crystal & symmetry & system & functional & remark & result \\
\hline
4H-silicon carbide & - & P$_\text{Si}$, 4H polytype, charge +1, C3v symmetry, atom: the defect's P, with 4 C as neighbours & HSE06 at r2SCAN's lattice & - & largest wavenumber from the one-atom partial Hessian (rest of the lattice frozen) 528 1/cm \\
CCH$_{2}$CH$_{2}$C* dissociation to CCH$_{2}$CHC* + H* at the (211) surface of iridium & - & - & rev-vdW-DF2 & not checked against measurements & reaction energy at infinite separation of the adsorbed species -0.06 eV \\
non-crystalline InGaZnO$_{4}$ & - & O atom (of a hydroxyl; neighbours Zn at 1.96 Å (which has 4 O), Ga at 2.08 Å (5 O), Zn at 2.31 Å (5 O); H at 0.970 Å; 0.97 Å from the defect) at interstitial H (charge -1; as a hydroxyl; nearest metals Zn at 2.4 Å, Ga at 2.4 Å, Zn at 2.7 Å, In at 3.1 Å and In at 3.3 Å) & HSE06 ΔSCF on r2SCAN geometries & a learned potential made the glass; metals trap two of the electrons, and in HSE06 such forms are almost never as stable as charge +1; includes a lasting rearrangement of the glass; without the cell's charged background, about 0.2 eV higher per unit of positive charge & O 1s core-level binding energy shift relative to the O average in the defect-free film 1.46 eV \\
P42/nmc-phase ZrO$_{2}$ whose cation sites are 6.25% Ga and whose O sites are 1.56% vacant, the vacancies compensating the dopant & - & polar-phase (111) in-plane lattice, ε$_{∥}$ = -1%, this phase in its lowest-energy epitaxial orientation, single quasirandom Zr$_{30}$Ga$_{2}$O$_{63}$ supercell & HSE06 on r2SCAN+rVV10 geometries & not checked against measurements & calculated bandgap (counting any defect levels) 5.47 eV \\
oxygen interstitial (O_i) in a-In-Ga-Zn-O with In:Ga:Zn = 3:1:1 & - & site that forms a peroxide in charge state 0, with one O bonded to In at 2.19 and 2.24 Å and the other to Zn at 2.05 Å and In at 2.21 and 2.22 Å & DD-PBE0 & a learned potential made the glass; not checked against measurements, and a related check on crystals missed; one site in one model & charge-state transition level (2−/0) under the CBM 0.93 eV; charge-state transition level (2−/0) referenced to the VBM 2.07 eV \\
methylated amorphous SiO2 (a model of SiOCH), with 2.8 Si-CH3 and 1.4 OH per nm² & - & reaction O-H* + HfCp2Cl2 → O-Hf(C5H5)2Cl* + HCl (HfCp2Cl2 = dichlorobis(cyclopentadienyl)hafnium), 1.45 nm² cell, gas at 10 Pa & transition-state theory on HSE06-D3(BJ)//r2SCAN+rVV10 & not checked against measurements; one patch of a glass that a learned potential made; the slab may have a lower form & E$_{a}$ for desorption of the gaseous product (Arrhenius, 250 °C) 0.37 eV; common logarithm of k$_{des}$ in s⁻¹ for the volatile product at 250 °C 11.7 \\
4-atom W cluster on TiN(111), with a full layer of O in the places of the next N, and H on one O in three & - & most stable three-dimensional or standing geometry & r2SCAN+rVV10 & an idealized termination & closest W···W contact within the cluster 2.35 Å; shortest interatomic distance to O in the surface 2.03 Å; Bader charge transfer from the cluster to the support (positive when the cluster loses electrons) 0.86 e; Hirshfeld net spin population N↑ − N↓ of the cluster 2.4 μ_B; energy to detach the cluster from the support with its shape held frozen (positive if bound) 4.34 eV \\
hcp hafnium & P6$_{3}$/mmc, No. 194 & DFT-r2SCAN optimised crystal structure & r2SCAN + Boltzmann transport with a constant relaxation time & this method missed its lab check on Hall coefficients for a constant mean free path & initial slope dρ_H/dB of the ordinary Hall resistivity for B ∥ a at 295 K (negative if electron-like) -2.49 ×10⁻¹⁰ m³/C; ordinary part of the weak-field Hall coefficient at 295 K for H//c (R$_{H}$ < 0 if electron-like) 0.195 ×10⁻¹⁰ m³/C; ordinary Hall coefficient R$_{0}$ in the weak-field limit at 295 K, averaged over directions (negative for electron-like carriers) -1.60 ×10⁻¹⁰ m³/C \\
gaseous TiF(NMe2) & - & name: (dimethylamido)fluorotitanium & ωB97M-V//ωB97X-D3(BJ) & - & contribution of titanium 4s atomic orbitals to the molecular orbital holding the excess electron in the relaxed anion 61 %; contribution of titanium 3d atomic orbitals to the molecular orbital holding the excess electron in the relaxed anion 25 %; weight of the relaxed anion's excess-electron orbital outside the span of the occupied free-atom shells 12 %; rms radius of the added electron's orbital at the anion equilibrium geometry 2.5 Å \\
reaction Mo((CH3)3CN)2(N(CH3)2)2(NH2)* → Mo((CH3)3CN)2(HN(CH3)2)(N(CH3)2)(NH)* on Mo/N-terminated β-Mo2N(001) & - & - & harmonic transition-state theory on RPBE//rev-vdW-DF2 & the program warned about an electronic state; a much lower path may exist & log10(k$_{f}$/s⁻¹) at 200 °C 0.9; log10(k$_{f}$/s⁻¹) at 300 °C 3.3; log10(k$_{f}$/s⁻¹) at 400 °C 5.0; log10 k$_{b}$(300 °C) in s⁻¹, backward reaction 3.7 \\
aqueous conversion of [Co(C3H10N2)(H2O)4]²⁺ (octahedral, quartet, ligand bound by 2 amine N) to [Co(C3H10N2)(H2O)3]²⁺ (trigonal bipyramidal, quartet, ligand bound by 2 amine N) & - & balanced by liquid water; ligand, in any protonation state: 1,3-diaminopropane & LC-ωPBE-D3(BJ)/SMD//B3LYP-D4 with no outer waters & not checked against measurements & standard ΔG at 25 °C 5.7 kJ/mol \\
the gas-phase dissociative ionization e⁻ + SiF3(OMe) → SiF2(OMe) + F⁺ + 2 e⁻ & - & - & CCSD(T)//ωB97X-D3(BJ) & not checked against measurements & thermodynamic energy threshold E$_{thr}$ at 0 K 24.43 eV \\
gas-phase ion-pair dissociation e⁻ + HfOBr$_{2}$ → HfOBr⁺ + Br⁻ + e⁻ & - & - & B2GP-PLYP-D3(BJ)//ωB97X-D3(BJ) & not checked against measurements & thermodynamic energy threshold E$_{thr}$ at 0 K 8.68 eV \\
amorphous Ta$_{40}$W$_{35}$Si$_{25}$ with one added Ru atom & - & relaxation started from the biggest holes in the network, averaged over sites & PBEsol on r2SCAN geometries & not checked against measurements; a learned potential made the glass; the glass settled further at some sites & dissolution energy relative to bulk Ru -0.02 eV \\
gaseous SiF3(OEt) & - & name: ethoxytrifluorosilane & binary-encounter-Bethe (BEB) theory on Hartree-Fock orbitals with an ωB97M-V threshold & not checked against measurements & maximum total electron-impact ionization cross section 10.8 Å²; electron energy at the ionization cross section maximum 101 eV \\
gaseous CF3CH2 & - & name: 2,2,2-trifluoroethyl radical & r2SCAN-D4//ωB97X-D3(BJ) & not checked against measurements & vertical IP 10.83 eV; adiabatic ionization energy (AIE) including structural rearrangement of the cation 9.04 eV; EA_vert 0.76 eV; VDE (anion) 1.84 eV \\
c-silicon & - & Si$_\text{i}$–Sb$_\text{Si}$ center, charge 0, spin 1/2, about Cs symmetry, nucleus: Si with 4 Si at 2.35 to 2.41 Å, 3.21 Å from the atom with the most spin, mean of 2 alike & PBEsol on HSE06 geometries & - & net unpaired spin inside the atomic Voronoi polyhedron 0.027 electrons \\
adlayer of RuCp on Ru(10-11) & - & A = 1.59 nm² & rev-vdW-DF2 & a forced packing, past saturation & Φ(θ = 5.0 nm⁻²) 4.18 eV; average QTAIM (Bader) charge per adsorbate at 5.0 nm⁻² -0.05 e \\
amorphous In-Ga-Zn oxide (In:Ga:Zn = 4:2:3) & - & O atom (bonded to 2 In and 1 Zn; 3.66 Å from the defect) at an O vacancy (charge +2; the missing O was bonded to 3 In and 1 Ga; nearest metals In at 2.0 Å, In at 2.4 Å, In at 2.7 Å, Ga at 2.9 Å and In at 3.2 Å) & LAK on r2SCAN geometries & such values missed their lab check; a learned potential made the glass & C_Q(¹⁷O) 4.28 MHz \\
a free-standing (100) film of 6 cation layers cut from monoclinic (P21/c) ZrO2 & - & with 2 × (O replaced by 2 F) on each face per 28 Å² cell & HSE06 on r2SCAN+rVV10 geometries & not checked against measurements; the k-mesh can miss a band edge & E$_{ea}$ relative to the bulk conduction-band edge (mean of both sides) 3.23 eV \\
pseudomorphic Cu on TiN(111), with a full layer of O in the places of the next N & - & 1 monolayer & r2SCAN+rVV10 & an idealized termination & Φ 5.12 eV; minimum first-layer–substrate O distance 1.97 Å; net atomic charge from Bader analysis, per first-layer atom 0.22 e; abs(μ$_{spin}$) per atom (Hirshfeld, top layer) 0.00 μ_B; top-layer d-band center, ε$_{d}$ − E$_{F}$ -1.76 eV \\
CH$_{3}$C(CH$_{3}$)N/TaSi$_{2}$(10$\bar{1}$2) (Si-terminated) & - & - & rev-vdW-DF2 & - & shortest N–Si bond length between adsorbate and surface 1.79 Å; shortest N–Ta bond length between adsorbate and surface 2.20 Å; r(C–C) within the adsorbate 1.50 Å; intra-adsorbate C–N bond length 1.29 Å \\
Ni substituting for Si at the symmetric Σ3 [1$\bar{1}$0] tilt grain boundary with (111) boundary plane in fluorite NiSi$_{2}$ & - & a single antisite in a boundary cell of area 0.88 nm² & PBEsol & not checked against measurements & Rice-Wang strengthening energy per antisite atom (positive = strengthening, negative = embrittling), antisite atom at its most stable site on either fracture surface -1.13 eV \\
polar orthorhombic (Pca21) HfO$_{2}$ with Gd on 12.5% of the cation sites and compensating vacancies on 3.12% of the O sites & - & zero stress, single Hf$_{28}$Gd$_{4}$O$_{62}$ SQS, single domain, axis 1 ∥ long axis, axis 3 ∥ P (fluorite reference) & HSE06 & not checked against measurements & piezoelectric charge constant d33 -0.9 pm/V; piezoelectric charge constant d31 -0.5 pm/V; piezoelectric charge constant d32 -2.2 pm/V; piezoelectric charge constant d15 1.2 pm/V; piezoelectric charge constant d24 7.1 pm/V; d33,f (clamped film, along c) -1.72 pm/V \\
Sr–La pair (neutral atoms, isolated) & - & lowest state found, E(AB) − E(A) − E(B) & scalar-relativistic r2SCAN & not checked against measurements & E$_{int}$ at R = 0.35 Å 8259.2 eV; E$_{int}$ at R = 0.4 Å 5647.8 eV; E$_{int}$ at R = 0.45 Å 4037.5 eV; E$_{int}$ at R = 0.5 Å 2991.5 eV; E$_{int}$ at R = 0.6 Å 1726.6 eV; E$_{int}$ at R = 0.7 Å 1011.1 eV \\
AlN(0001) with OH and H$_{2}$O coadsorbed on first-layer Al at fractional coverages of 0.75 and 0.25, respectively & - & etch step *Al + *OH + HBr(g) → *Al-Br + H2O(g) (HBr turning OH into H2O), in-plane cell area of 1.00 nm² & r2SCAN+rVV10 & one edge is a state of the slab's back; other bonds change too; the polar slab has an unscreened field; the surface is metastable, as it has a lower form & top of the slab's occupied states relative to vacuum at the end of the step, with any evolved gas removed -6.88 eV; E$_{LUMO}$ − E$_{vac}$ of the slab (after the step, any gaseous product desorbed) -3.66 eV \\
wurtzite Al0.75Sc0.25N with Y on 16.7% of the cation sites & - & (0001) film at -1% biaxial strain, one quasi-random Al28Sc12Y8N48 cell, uniform polarization reversal through the layered hexagonal structure & PBEsol & - & half the switched polarization along c 104.7 μC/cm2 \\
bare (10$\bar{1}$0) surface of GaN & - & ordered monolayer of the thiol C18H38S (R-SH → RS* + H*, R = octadecyl, H* on a surface anion), Γ = 2.43 molecules nm⁻², 2/cell & optB88-vdW on rev-vdW-DF2 geometries & not checked against measurements & average reaction energy per adsorbate (uncoated surface and gas as reference, negative = favourable) -4.75 eV \\
PhEt adsorbed on Mo(321) & - & PhEt: ethylbenzene & detailed balance with unit sticking on r2SCAN+rVV10//rev-vdW-DF2 & the same calculation in rev-vdW-DF2 missed its lab check on binding energies & log10 of the desorption rate constant in s⁻¹ at 200 °C -14.1; log10 of the desorption rate constant in s⁻¹ at 300 °C -8.4; log10 of the desorption rate constant in s⁻¹ at 400 °C -4.5 \\
gas-phase dissociative ionization e⁻ + AlCl2(OEt) → AlCl2 + OEt⁺ (rearranged) + 2 e⁻ & - & - & B2GP-PLYP-D3(BJ)//ωB97X-D3(BJ) & not checked against measurements & thermodynamic energy threshold E$_{thr}$ at 0 K 11.14 eV \\
hydroxylated ($\bar{1}$11) surface of monoclinic HfO$_{2}$ with 2.3 terminal and 2.3 bridging OH groups per nm² & - & surface Hf atom (bonded to 6 O, and to O of the adsorbate; 1.8 Å below the adsorbate-free surface's top heavy atom) beside the adsorbed product of the step (O)2Hf(NEtMe)2* + H2O → (O)2Hf(NEtMe)(OH)* + HNEtMe (earlier: Hf(NEtMe)4 binds at O-H and loses NEtMe as HNEtMe, then the grafted group loses NEtMe as HNEtMe to another O-H), 0.76 nm⁻² coverage & r2SCAN ΔSCF on r2SCAN+rVV10 geometries & its lab check passed, but had no case like this; the product may have lower forms; less sure for a transition metal in a compound & Hf 4f7/2 CLS relative to the substrate component 0.10 eV; Hf 4f7/2 XPS shift due to initial-state effects, measured from the substrate's own peak 0.03 eV; screening component of the substrate-referenced hafnium 4f7/2 binding-energy shift 0.07 eV \\
gas-phase dissociative ionization e⁻ + BH2(SiMe3) → BH(SiMe3)⁺ + H + 2 e⁻ & - & - & B2GP-PLYP-D3(BJ)//ωB97X-D3(BJ) & not checked against measurements & thermodynamic energy threshold E$_{thr}$ at 0 K 11.05 eV \\